DFT results

Task: estimate the HSEsol result for a pair made of arsenic on the silicon site and magnesium on the silicon site in α-quartz SiO2 (ground-state configuration in each charge state) (remark: the supercell may bias an open shell's anisotropy; not checked against measurements).
Answer: rate of change of formation energy with (001) in-plane biaxial tensile strain at charge 0 -108 meV/%, strain derivative of the defect formation energy for uniaxial stress along [100] (tensile strain positive), charge state 0, minimum over defect orientations -92 meV/% and strain sensitivity of the defect formation energy under [100] uniaxial tensile stress, signed maximum over orientations (q = 0) 17 meV/%

Q: What does DD-r2SCAN give for Fe on Ga's site next to interstitial Li in beta-Ga2O3 in C2/m (in its lowest form at each charge) (remark: the pair may not be bound; the supercell may bias an open shell's anisotropy; not checked against measurements)?
A: The gradient of formation energy against tensile biaxial strain, (001) plane, charge +2, p-type limit (E_F at VBM) is -126 meV/% and the slope of defect formation energy vs. tensile strain, uniaxial stress along [100], charge +2, Fermi level at the valence band edge is -67 meV/%.

Q: What does HSEsol give for a pair made of aluminum on the silicon site and magnesium on the silicon site in β-Si3N4 (ground-state configuration in each charge state) (remark: the pair may not be bound; the supercell may bias an open shell's anisotropy; not checked against measurements)?
A: The gradient of formation energy against tensile biaxial strain, (001) plane, charge -2, p-type limit (E_F at VBM) is -338 meV/%, the strain sensitivity of the defect formation energy under [100] uniaxial tensile stress, signed minimum over orientations (q = -2, Fermi level at VBM) is -153 meV/% and the formation energy change per unit tensile strain under [100] uniaxial stress, highest value over orientations, q = -2, E_F at the valence band maximum is -44 meV/%.

Task: estimate the HSE result for vanadium (V, which isn't a vacancy) on Y's site in cubic Y2O3 in Ia-3 (in its lowest form at each charge) (remark: the supercell may bias an open shell's anisotropy; not checked against measurements).
Answer: gradient of formation energy against tensile biaxial strain, (001) plane, charge -1, p-type limit (E_F at VBM) 45 meV/%, strain sensitivity of the defect formation energy under [110] uniaxial tensile stress, signed minimum over orientations (q = -1, Fermi level at VBM) 6 meV/% and formation energy change per unit tensile strain under [110] uniaxial stress, highest value over orientations, q = -1, E_F at the valence band maximum 30 meV/%

Task: estimate the HSEsol result for F on O's site next to Lu on Hf's site in monoclinic HfO2 in P21/c (in its lowest form at each charge) (remark: the supercell may bias an open shell's anisotropy; not checked against measurements).
Answer: gradient of formation energy against tensile biaxial strain, (001) plane, charge -1, p-type limit (E_F at VBM) -113 meV/% and slope of defect formation energy vs. tensile strain, uniaxial stress along [100], charge -1, Fermi level at the valence band edge -109 meV/%

Task: estimate the DD-r2SCAN result for a pair made of aluminum on the silicon site and boron on the silicon site in sinoite (Si2N2O) (ground-state configuration in each charge state) (remark: the supercell may bias an open shell's anisotropy; not checked against measurements).
Answer: gradient of formation energy against tensile biaxial strain, (001) plane, charge +1, p-type limit (E_F at VBM) 119 meV/% and slope of defect formation energy vs. tensile strain, uniaxial stress along [100], charge +1, Fermi level at the valence band edge 56 meV/%

Q: What does DD-r2SCAN give for a pair made of aluminum on the magnesium site and a vacant magnesium site in Mg1 O1 (ground-state configuration in each charge state) (remark: the supercell may bias an open shell's anisotropy; not checked against measurements)?
A: The (dE_f/dε_∥)_min over orientations, (001) biaxial strain, tension positive, q = +1, E_F = E_VBM is -8 meV/%, the maximum dE_f/dε over defect orientations for biaxial tensile strain in the (001) plane, q = +1, E_F at the VBM is 41 meV/%, the strain sensitivity of the defect formation energy under [110] uniaxial tensile stress, signed minimum over orientations (q = +1, Fermi level at VBM) is -16 meV/% and the formation energy change per unit tensile strain under [110] uniaxial stress, highest value over orientations, q = +1, E_F at the valence band maximum is 19 meV/%.

Q: What does DD-r2SCAN give for a pair made of aluminum on the zirconium site and tantalum on the hafnium site in Hf1 O4 Zr1 in Pc, monoclinic (ordered alloy, lowest-energy configuration for each charge state) (remark: the supercell may bias an open shell's anisotropy; not checked against measurements)?
A: The gradient of formation energy against tensile biaxial strain, (001) plane, charge -1, p-type limit (E_F at VBM) is 134 meV/% and the slope of defect formation energy vs. tensile strain, uniaxial stress along [100], charge -1, Fermi level at the valence band edge is 46 meV/%.

Q: What does DD-r2SCAN give for a pair made of chlorine on the oxygen site and niobium on the zirconium site in monoclinic ZrO2 (ground-state configuration in each charge state) (remark: the supercell may bias an open shell's anisotropy; not checked against measurements)?
A: The gradient of formation energy against tensile biaxial strain, (001) plane, charge -1, p-type limit (E_F at VBM) is -237 meV/% and the slope of defect formation energy vs. tensile strain, uniaxial stress along [100], charge -1, Fermi level at the valence band edge is -60 meV/%.

Q: What does r²SCAN give for a pair made of chlorine on the oxygen site and zinc on the copper site in Cu2 O1 in Pn-3m, cubic (ground-state configuration in each charge state) (remark: the supercell may bias an open shell's anisotropy; not checked against measurements)?
A: The (dE_f/dε_∥)_min over orientations, (001) biaxial strain, tension positive, q = +1, E_F = E_VBM is -56 meV/%, the maximum dE_f/dε over defect orientations for biaxial tensile strain in the (001) plane, q = +1, E_F at the VBM is 15 meV/%, the strain sensitivity of the defect formation energy under [110] uniaxial tensile stress, signed minimum over orientations (q = +1, Fermi level at VBM) is -13 meV/% and the formation energy change per unit tensile strain under [110] uniaxial stress, highest value over orientations, q = +1, E_F at the valence band maximum is 6 meV/%.

Task: estimate the HSEsol result for a pair made of calcium on the lanthanum site and calcium on the lanthanum site in rhombohedral LaAlO3 (ground-state configuration in each charge state) (remark: rough, as the host's stress is far from linear; the supercell may bias an open shell's anisotropy; not checked against measurements).
Answer: gradient of formation energy against tensile biaxial strain, (001) plane, charge +1, p-type limit (E_F at VBM) 34 meV/%, strain sensitivity of the defect formation energy under [100] uniaxial tensile stress, signed minimum over orientations (q = +1, Fermi level at VBM) -47 meV/% and formation energy change per unit tensile strain under [100] uniaxial stress, highest value over orientations, q = +1, E_F at the valence band maximum 67 meV/%